r²SCAN run on Nb2Cr3C2 in #12 finished: mean nearest-neighbour (NN) distance of niobium for a coordination number of 2 = 2.378 Å
r²SCAN run on Nb4VTl in #38 finished: mean nearest-neighbour (NN) distance of niobium for a coordination number of 2 = 2.713 Å